According to PBE, cubic HfO2 (remark: doubtful: it includes the strain energy of another functional's geometry) has a structural energy difference relative to the P21/c form of 95.61 meV per atom.